low-density amorphous InGaZnO4 (4.75 g/cm³), O atom (bonded to 1 In, 1 Ga and 1 Zn; 3.49 Å from the defect) at interstitial H (charge +1; as a hydroxyl; nearest metals Ga at 2.6 Å, In at 2.8 Å, Ga at 2.9 Å, Zn at 3.0 Å and Zn at 3.4 Å) by LAK on r2SCAN geometries (remark: such values missed their lab check; a learned potential made the glass) => C_Q (e²qQ/h) of ¹⁷O 4.36 MHz